Computed values

Formula, Symmetry, System, Method, Result, measured
Cu2InGaO4, "P-3m1, #164", +1.12% [1-100]/[0001] shear strain, DFT-HSE06, calculated smallest valence-to-conduction band gap at the same k-point 3.015 eV, -
rh-In2O3, -, under uniaxial strain of +3% in the [0001] direction, DFT-PBEsol, electron effective mass m* 0.15 m_0, unstrained In2O3 (Ia-3): electron mass = 0.3 m_e (density-of-states)
SrPbCd4O6, "Cmmm, #65", -, DFT-PBE, calculated VBM–CBM gap 0.26 eV, -
In3AlB2N6, Cm, at 10 GPa, PBE0@PBE, calculated VBM–CBM gap 2.51 eV, -